Simulation summary

At the harmonic transition-state theory on optB88-vdW//rev-vdW-DF2 level, the surface reaction CH2C(CH2)CO_ads → CH2CCH2_ads + CO_ads over Ru(10-11) (remark: the same calculation in rev-vdW-DF2 missed its lab check on barriers) shows a log10 of the forward rate constant in s⁻¹ (200 °C) of 8.7, a log10 of the forward rate constant in s⁻¹ (300 °C) of 9.7, a log10 of the forward rate constant in s⁻¹ (400 °C) of 10.3 and a log10 of the backward rate constant in s⁻¹ (300 °C, per site at unit coverages) of 2.7.
At the harmonic transition-state theory on RPBE//rev-vdW-DF2 level, the reaction CH3N* → CH2N* + H* on Si-terminated C49-TiSi2(021) (axes a < c < b) shows a log10 of the forward rate constant in s⁻¹ (200 °C) of 2.8, a log10 of the forward rate constant in s⁻¹ (300 °C) of 4.5, a log10 of the forward rate constant in s⁻¹ (400 °C) of 5.7 and a log10 of the backward rate constant in s⁻¹ (300 °C, per site at unit coverages) of 7.3.
At the harmonic transition-state theory on rev-vdW-DF2 level, the surface step MoOCl4* + H* ⟶ MoOCl3* + HCl* on tetragonal MoSi2(112) terminated by Si (remark: this method missed its lab check on barriers; the surface itself rearranges; further bonds break past the saddle) shows a log10 of the forward rate constant in s⁻¹ (200 °C, per site at unit coverages) of -6.7, a log10 of the forward rate constant in s⁻¹ (300 °C, per site at unit coverages) of -3.1, a log10 of the forward rate constant in s⁻¹ (400 °C, per site at unit coverages) of -0.5 and a log10 of the backward rate constant in s⁻¹ (300 °C, per site at unit coverages) of -0.8.
At the harmonic transition-state theory on rev-vdW-DF2 level, Ta((CH3)3CNH2)(NH)* → Ta(NH)* + (CH3)3CNH2* on the N-terminated ε-TaN(10-11) surface (remark: this method missed its lab check on barriers; the barrier may be far too high, as the path may not begin at the reactant's lowest pose) shows a log10 of the forward rate constant in s⁻¹ (200 °C) of -0.9, a log10 of the forward rate constant in s⁻¹ (300 °C) of 1.7, a log10 of the forward rate constant in s⁻¹ (400 °C) of 3.5 and a log10 of the backward rate constant in s⁻¹ (300 °C, per site at unit coverages) of -0.1.
According to harmonic transition-state theory on optB88-vdW//rev-vdW-DF2, the reaction PH3* → PH2* + H* on Ir(111) (remark: the same calculation in rev-vdW-DF2 missed its lab check on barriers; the saddle is mainly another motion than the bond's breaking) has a log10 of the forward rate constant in s⁻¹ (200 °C) of 8.6, a log10 of the forward rate constant in s⁻¹ (300 °C) of 9.1, a log10 of the forward rate constant in s⁻¹ (400 °C) of 9.5, a log10 of the backward rate constant in s⁻¹ (300 °C, per site at unit coverages) of 3.8 and a log10 of the reaction probability per collision from the gas (300 °C) of 0.0.
According to harmonic transition-state theory on optB88-vdW//rev-vdW-DF2, the surface dissociation step CH2NCCH* + * → CH2NCC* + H* on Ni/Si-terminated NiSi(111) (remark: the same calculation in rev-vdW-DF2 missed its lab check on barriers; the surface itself rearranges; the barrier may be too low, as DFT didn't follow the whole path) has a log10 of the forward rate constant in s⁻¹ (200 °C) of -3.5, a log10 of the forward rate constant in s⁻¹ (300 °C) of -0.5, a log10 of the forward rate constant in s⁻¹ (400 °C) of 1.5, a log10 of the backward rate constant in s⁻¹ (300 °C, per site at unit coverages) of 2.3 and a log10 of the reaction probability per collision from the gas (300 °C) of 0.0.
At the harmonic transition-state theory on RPBE//rev-vdW-DF2 level, the surface dissociation step CH3N* + * → CH2N* + H* on Al/Co-terminated CoAl(110) shows a log10 of the forward rate constant in s⁻¹ (200 °C) of 8.3, a log10 of the forward rate constant in s⁻¹ (300 °C) of 9.0, a log10 of the forward rate constant in s⁻¹ (400 °C) of 9.5 and a log10 of the backward rate constant in s⁻¹ (300 °C, per site at unit coverages) of 5.6.
At the harmonic transition-state theory on rev-vdW-DF2 level, the reaction N2H4* → NH2NH* + H* on Mo(110) precovered with 1.7 (CH3)3CN per nm² (1.75 nm² cell) (remark: this method missed its lab check on clean surfaces' barriers) shows a log10 of the forward rate constant in s⁻¹ (200 °C) of 8.9, a log10 of the forward rate constant in s⁻¹ (300 °C) of 9.6, a log10 of the forward rate constant in s⁻¹ (400 °C) of 10.1 and a log10 of the backward rate constant in s⁻¹ (300 °C, per site at unit coverages) of -2.9.